Simulation summary

| compound | symmetry | functional | remark | result |
|---|---|---|---|---|
| Rb₂Ni₂NpS₄ | C2/m | r2SCAN meta-GGA | - | magnetization 0.056 T; spin polarization at EF 100 % |
| Al₃O₃(PO₄) | R3m | r2SCAN meta-GGA | - | minimum P–O interatomic distance 1.51 Å; minimum Al–O interatomic distance 1.78 Å |
| Ag₂FeF₈ | P3̄m1 | r2SCAN+U | elastically unstable | elastic stiffness C11 65.8 GPa; elastic stiffness C12 129 GPa; elastic stiffness C13 37.0 GPa; elastic stiffness C33 212 GPa; elastic stiffness C44 12.2 GPa; elastic stiffness C14 0.3 GPa |
| C₁₄H₂₂N₈O₁₂ | P1̄ | r2SCAN+rVV10 | - | electron effective mass at 18° from the normal to the bc plane 6.0 m_0; effective mass of electrons at an angle of 10° to the crystallographic b axis 15 m_0; electron mass 10° off the ab-plane normal 32 m_0 |